DFT (PBEsol) predicts that a (1 0 0)-oriented tetragonal LaCo₂Ge₂ surface in I4/mmm (8.0 Å slab) has a workfunction of 4.11 eV.

DFT (PBEsol) predicts that a (0 0 1)-oriented orthorhombic nickel monosilicide surface in Pmmn (4.7 Å slab) has a workfunction of 4.45 eV. Experiment gives NiSi (Pnma) a work function of 4.82 eV.

r2SCAN meta-GGA predicts that a (101̄0)-oriented hexagonal ScCuSi surface in P6̄2m (16.4 Å slab) has a workfunction of 3.12 eV.

PBE+D3(BJ) gives a nanosheet of monoclinic LaYC₂I₂ in Cm (layer number N = 1) (remark: doubtful) a workfunction of 4.56 eV.

r2SCAN meta-GGA gives a (1 1 0)-oriented bcc indium metal surface (15.8 Å slab) a workfunction of 3.99 eV. As measured, In (phase not stated) has a work function of 4.12 eV (polycrystal or average over low-index faces).

DFT-LDA predicts that the (010) surface of HfZrNbN3 in Imm2 (4.5 Å film) has a workfunction of 2.67 eV.

r2SCAN meta-GGA gives a (1 0 0)-oriented orthorhombic Li₂Mg surface in Cmcm (4.9 Å slab) a workfunction of 2.69 eV.

DFT (PBEsol) predicts that a (1 0 0)-oriented orthorhombic TaWO₄ surface in Cmmm (14.0 Å slab) has a workfunction of 4.50 eV.

DFT (PBEsol) predicts that a (0 1 0)-oriented FeB-type lanthanum monosilicide surface (5.9 Å slab) has a workfunction of 3.07 eV.

revPBE predicts that the (100) surface of HfTi3 in Imm2 (4.5 Å film) has a workfunction of 2.57 eV.

DFT (PBE) predicts that a (0 1 0)-oriented orthorhombic titanium monosilicide surface in Cmmm (8.3 Å slab) has a workfunction of 3.54 eV.

DFT (PBE) gives the (110) surface of Ni2AuSn in Fm-3m (4.3 Å film) a workfunction of 4.72 eV.

DFT (PBEsol) gives a (10-10) film of Ti (about 10 Å thick, with Ta for the outermost Ti) a workfunction of 4.87 eV.

AM05 gives a nanosheet of trigonal ZrPI in P3m1 (N = 3 layers) (remark: doubtful) a workfunction of 6.24 eV.

DFT-LDA gives a (110) thin film of RuTi (t ≈ 9 Å, outermost Ru atoms replaced with Ir) a workfunction of 4.80 eV.

DFT (PBE) gives the (11-20) surface of Nb3CN2 in P-6m2 (4.5 Å film) a workfunction of 3.82 eV.